DFT results

* LuTaO4 (lutetium tantalate) [P2/c]: DFT-HSE06 E_f -3.4 eV atom⁻¹
* ScV2Ga4 [I4/mmm]: DFT-r2SCAN magnetic moment 0.0 Bohr magnetons per atom
* La2Rh6B [Fm-3m]: DFT-r2SCAN E_f -0.6 eV atom⁻¹
* MgHg2Te3 [Cc]: HSE06+D3 magnetic moment 0.0 Bohr magnetons per atom
* SrPtZn [Cmcm]: DFT-r2SCAN shear modulus of elasticity 31 GPa, elastic modulus 81 GPa
* Co5Ga [C2/m], Si interstitial defect (Si_i): DFT-r2SCAN effective volume of one added silicon atom 16.4 Å^3, change in total cell magnetisation on addition of one silicon atom -1.46 μ_B
* β-calcium nitride: GW (G₀W₀@r2SCAN) computed band-gap energy 1.9 eV; vs expt.: Ca3N2 (α, anti-bixbyite, Ia-3): band gap = 1.55 eV
* Cu2CdSn3S8 [P4332]: r2SCAN+rVV10 mass per unit volume 4.92 g/cc, ΔE vs. competing phases -12 meV atom⁻¹, cohesive energy per atom 3.73 eV atom⁻¹
* gamma-Ca2SiO4 [Pnma]: DFT-r2SCAN Wulff shape elongation 1.07, ECS flatness 1.07, percentage area of the main crystallographic form in the equilibrium habit 27 %, ⟨γ⟩_Wulff 1.17 J/m², nanoparticle formation energy (size 5 nm) -3.201 eV atom⁻¹, sphericity of the Wulff shape 0.95
* Zr4AlN2 [P63/mmc]: revTPSS (remark: the magnetic order is undecided) maximum local magnetic moment 0.06 μ_B, saturation magnetic polarisation Js 0.05 T, spin polarization ratio at the Fermi energy (absolute value) 23 %
* TlO(OH) [Pmn21]: DFT-r2SCAN K0 104 GPa
* Ag18RuN6Se5O18 [P3]: DFT-r2SCAN shear modulus of elasticity 10 GPa, elastic modulus 29 GPa
* La2Si3O9 (10-10) [P63/m]: DFT-r2SCAN E_surf 0.9 J/m²
* EuTiAs2 [R-3m]: DFT-r2SCAN (remark: the magnetic order is undecided) magnetic moment 0.0 Bohr magnetons per atom
* ThMo2Ge2C [P4/mmm]: r2SCAN+rVV10 shear modulus of elasticity 101 GPa, elastic modulus 258 GPa
* Ba4Sn3O10 [Cmce], (010) surface: DFT-r2SCAN E_surf 0.7 J/m²
* Ca8WMo15O32 [C2]: r2SCAN+U shear modulus of elasticity 23 GPa, elastic modulus 65 GPa
* KSnSb (10-10) [P63mc]: r2SCAN+rVV10 E_surf 0.5 J/m²
* LiBaMg11 [C2/m]: r2SCAN+rVV10 K0 33 GPa
* tetragonal magnesium manganite: DFT-r2SCAN E_f -2.4 eV atom⁻¹
* K3ScV2O8 [P-3m1]: DD-r2SCANH computed band-gap energy 6.2 eV
* RbTb2Ag3Te5 (041) [Cmcm]: r2SCAN+rVV10 (remark: perhaps lowered by a distortion) E_surf 0.5 J/m²
* Sb4Se3S3 [Pmc21], H interstitial defect (H_i): r2SCAN+rVV10, against HSE06's band edges depth of the defect's deepest level from the nearer band edge 0.39 eV, defect donor level below the conduction band edge 0.39 eV, acceptor level above the VBM 1.11 eV, ΔE_form(H_i, q = +1) at the VBM 0.01 eV
* Cu10Cd3Zn2Sn5S20 (31-2) [C2]: DFT-r2SCAN (remark: may be polar) E_surf 0.5 J/m²